Simulation summary

crystal  symmetry  system  functional  remark  result
Ga5PAs4  I-4m2  +0.8% biaxial strain in the (001) plane  DFT-r2SCAN  without LO-TO splitting  top zone-centre optical mode 353 cm-1
Sn2Ge7Si  Cm  -  BEEF-vdW  -  calculated band-gap energy 0.00 eV
Ti2IrPtGe2  P-4m2, #115  -  DFT-PBEsol  -  volume per atom 17.2 Å³ per atom
BaLaAuO4  I4mm  on the lattice of BaLaCuO4  r²SCAN+D4  -  DOS within ~0.2 eV of EF 0.295 states/eV per atom